At the GGA-PBE level, NbSi2Ta [Fm-3m, cubic] shows a theoretical band gap of 0.00 eV.
According to HSE06@PBE, K4P2Zn [R-3m, rhombohedral] has a theoretical band gap of 1.68 eV.